Formula	System	Functional	Remark	Minimum Al–Ru bond length [Å]	Longest Al-Ru bond distance [Å]	Shortest Al–Al bond length [Å]	Longest Al–Al bond length [Å]	d(Al–Ti_ads) [Å]
clean (110)-oriented RuAl surface	surface Al atom (bonded to 6 Ru and 3 Al, and to Ti of the adsorbate; 0.1 Å below the adsorbate-free surface's top heavy atom; one of 2 alike) beside reacted TiBr4 (split into Br3Ti (on Al and Ru) and Br (on Ru)), adsorbed at an areal density of 1.00/nm²	r2SCAN+rVV10	other products may be lower	2.50	2.62	2.89	2.97	3.13